Simulation summary

## orthorhombic SnScCuS3 [Cmc21]
DFT-r2SCAN results
net magnetic moment μ: 0.0 μB/atom

## CsCl-type CuY
DFT-PBEsol results
net magnetic moment μ: 0.0 μB/atom

## ZrAuIn [F-43m]
DFT-r2SCAN results
net magnetic moment μ: 0.0 μB/atom

## tetragonal Al4GaNi2Sc [I4/mmm]
DFT-r2SCAN results
net magnetic moment μ: 0.0 μB/atom

## tetragonal VCu2NaO4 [I-42m]
DFT-r2SCAN results
net magnetic moment μ: 0.0 μB/atom

## AcGaO3 [Pm-3m]
DFT-HSE06 results
net magnetic moment μ: 0.0 μB/atom

## monoclinic Nb2Rb2OSe5 [P21]
r2SCAN+rVV10 results
net magnetic moment μ: 0.0 μB/atom

## cubic BeHgF2 [Fd-3m]
HSE06+D3 results
net magnetic moment μ: 0.0 μB/atom

## hexagonal RbSrCO3F [P-6m2]
DFT-PBE results
net magnetic moment μ: 0.0 μB/atom

## LaPaN2Se [P4mm]
r2SCAN+rVV10 results
net magnetic moment μ: 0.0 μB/atom

## orthorhombic GeP2S [Pmn21]
r2SCAN+rVV10 results
net magnetic moment μ: 0.0 μB/atom

## tetragonal Ga2In2Sr [I4/mmm]
DFT-r2SCAN results
net magnetic moment μ: 0.0 μB/atom

## hexagonal HoKS2 [P63/mmc]
r2SCAN+rVV10 results
remark: 4f moments left out
net magnetic moment μ: 0.0 μB/atom

## NiAs-type VP
r2SCAN+rVV10 results
net magnetic moment μ: 0.0 μB/atom

## orthorhombic NiLi2NaGe3 [Cmcm]
r2SCAN+rVV10 results
net magnetic moment μ: 0.0 μB/atom

## WCdAs2 [P-6m2]
DFT-r2SCAN results
net magnetic moment μ: 0.0 μB/atom